At the ωB97X-D3(BJ) level, gaseous Co2(CO)8 (name: dicobalt octacarbonyl) shows a Co-Co distance of 2.528 Å and a shortest Co-C distance of 1.786 Å.